DFT results

compound; space group; system; theory; remark; result
Na–Ar pair (neutral atoms, isolated); -; vs. E_cm, classical scattering on the repulsive part of V(r), lowest state found; scalar-relativistic MP2; not checked against measurements; "transport cross section at 100 eV 2.86 Å²; transport cross section at 300 eV 1.45 Å²; transport cross section at 1000 eV 0.670 Å²; transport cross section at 3000 eV 0.268 Å²"
anatase TiO2 with 1 Ga for Ti and 1 interstitial Li in 8 formula units; -; lowest arrangement found, stress-free, space group P222; r²SCAN+rVV10; not checked against measurements; "avg. bond distance for Ti 1.950 Å; effective co-ordination number of titanium 6; avg. bond distance for Ga 1.968 Å; effective co-ordination number of gallium 6; avg. bond distance for Li 1.888 Å; effective co-ordination number of lithium 4"
hydroxylated m-HfO2(-111) with terminal and bridging OH coverages of 2.3 and 2.3 nm⁻²; -; "surface Hf atom (bonded to 6 O, and to F of the adsorbate; 1.7 Å below the adsorbate-free surface's top heavy atom; Hf-O 2.12 to 2.26 Å, Hf-adsorbate F 1.97 Å; one of 2 alike) beside reacted NF3 (split into FN (on O) and 2 × F (on Hf)), adsorption density 0.76 nm⁻²"; PBEsol ΔSCF on r²SCAN+rVV10 geometries; "its lab check passed, but had no case like this; other products may be lower; less sure for a transition metal in a compound"; hafnium 4f7/2 core-electron binding energy shift (ΔCEBE) from the same level in the substrate 0.04 eV
interstitial Cu in amorphous Ge2As3Se5; -; mean of per-cell minimum-energy sites; DD-PBE0 on r²SCAN geometries; "not checked against measurements; a learned potential made the glass; the guest binds to a flaw of the glass in some cells"; (−1/+1) transition level above the valence band 1.13 eV
SiHBr2 on the (111) surface of molybdenum; -; -; RPBE//rev-vdW-DF2; "the same calculation in rev-vdW-DF2 missed its lab check; some starts fell apart, so it may be short-lived"; reaction energy to form it from the gases HBr, SiH4 and H2 -3.10 eV
gaseous bis(N,N'-diisopropylacetamidinato)magnesium (Mg(iPr-amd)2); -; "N atom (bonded to 2 C and Mg; one of 4 alike), isolated molecule"; r²SCAN+rVV10; -; "minimum N–C bond length 1.33 Å; largest bonded N–C distance 1.45 Å; nitrogen–magnesium bond length 2.05 Å"
cubic Hf2Rh; No. 227; r2SCAN-relaxed structure; DFT (PBEsol); -; ⟨v_F⟩ 2.12 ×10⁵ m/s
one Cr atom on free-standing monolayer 1H-MoS2 with one Mo vacancy; -; where it lands; r²SCAN+rVV10; this method missed its lab check; absolute out-of-plane displacement from the sheet mid-plane 0.00 Å
bond scission of adsorbed CF2C(O)CC(CF3)O that gives CF3C(O)CC(CF)O* and F* on copper (111); -; -; RPBE//rev-vdW-DF2; -; E_a from the adsorbed reactant 0.92 eV
Ru(dmbd)(CO)3 adsorbed on Ru(0001) precovered with 0.6 dmbd per nm²; -; 1.59 nm² cell, dmbd: 2,3-dimethylbutadiene; rev-vdW-DF2; a ligand is bound by another atom than usual; "net QTAIM charge on the adsorbate -1.14 e; adsorption-induced work function change -0.10 eV; largest harmonic frequency of the adsorbed species 3134 cm-1"
Ge-doped t-Hf0.5Zr0.5O2 (P42/nmc) with 6.25% cation substitution and 3.12% of O sites vacant, the vacancies left uncompensated; -; fully relaxed, single Hf15Zr15Ge2O62 SQS; DFT (LDA); the same calculation in r2SCAN+rVV10 missed its lab check; ΔE vs. Pca2_1 -4.6 meV per formula unit
clean Si(001)-(2×1) with one Ge substituted at the closest like top-layer site that is not bonded to the reaction site; -; reaction SiH4(g) → SiH3* + H* (dissociative adsorption) at the two atoms of one dimer (bare Si and bare Si), A = 2.36 nm² per surface cell; r²SCAN+rVV10; this method missed its lab check on barriers; "forward reaction barrier from the adsorbed state 0.26 eV; saddle-point energy relative to the separated reactants -0.16 eV; energy barrier of the reverse step 2.08 eV; overall reaction barrier, maximum energy rise from any state to a subsequent state 0.26 eV"